First-principles data

Calculations on the third transition state in the aqueous cleavage of the Si-Ge bond of SiH2(GeH3)-GeH3 (a cluster model of SiGe) by OH⁻ (no further explicit waters, etchant at 1 mol/L, associative path; at this point: H transfer) with B3LYP-D4/C-PCM yield a silicon–germanium separation along the bond to the leaving group of 4.094 Å and a magnitude of the imaginary frequency ν‡ of 1333 cm-1.
Calculations on the reaction Ir(MeCp)* + O* → Ir* + cyclo[C(CH3)CH(O)CHCHCH]* on Ir(100) with rev-vdW-DF2 (remark: the saddle is only one stage's, and another may be higher; DFT didn't follow the whole path) yield a r(Ir···C) of the scissile bond in the transition structure of 2.17 Å, a C-O separation at the saddle point for the nascent bond of 2.05 Å, a modulus of the imaginary harmonic frequency of the transition structure on a rigid slab of 385 cm-1, a net Bader charge of the adsorbate at the transition state of -0.68 e and a ΔE_ZPE‡ for the forward reaction of -0.09 eV.